Computed values

| Crystal | Space group | Case | Functional | Remark | Result |
|---|---|---|---|---|---|
| baddeleyite (zirconium(IV) oxide) | - | Y-Nb pair (Y_Zr–Nb_Zr), charge 0 | r2SCAN | such values missed their lab check | initial-state ΔBE(O 1s) vs. defect-free crystal (single atom at r = 4.2 Å from defect center) -0.13 eV |
| monoclinic hafnium(IV) oxide | P2_1/c, #14 | Cu-S pair (Cu_i–S_O), charge +1, on the O site with 3 Hf at 2.04 to 2.14 Å | r2SCAN | such values missed their lab check | initial-state ΔBE(O 1s) vs. defect-free crystal (single atom at r = 4.3 Å from defect center) 0.48 eV |